Simulation summary

Crystal & Symmetry & Theory & Remark & Result \\
\hline
L12 ScGa3 & Pm-3m & r²SCAN & doubtful & mean Fermi speed 6.368 10⁵ m/s \\
In & Cmce & PBE & - & density of states N(E) averaged over approximately E$_F$ ± 0.4 eV 0.322 states/eV per atom \\